First-principles data

Ti4CoCuAl4 (#99), (2+2) SL by DFT (PBEsol) → calculated band gap E_g 0.00 eV
Co2PtNi3 (#156) by OFR2 → calculated band gap E_g 0.00 eV
CsK2Au3As2 (#166) by SCAN0 → calculated band gap E_g 2.52 eV
TiCu5 (Cmmm) by HSE06 hybrid DFT → calculated band gap E_g 0.00 eV